At the harmonic transition-state theory on RPBE//rev-vdW-DF2 level, the reaction Ir(acac)(CO)2* + O* → Ir(acac)(CO)* + CO2* on Ir(211) (acac: acetylacetonate) (remark: only an estimate, as no saddle converged) shows a log10 of the forward rate constant in s⁻¹ at 200 °C, per site at unit coverages of -8.4, a log10 of the forward rate constant in s⁻¹ at 300 °C, per site at unit coverages of -4.8, a log10 of the forward rate constant in s⁻¹ at 400 °C, per site at unit coverages of -2.2 and a log10 of the backward rate constant in site⁻¹ s⁻¹ at 300 °C and unit coverages of 0.6.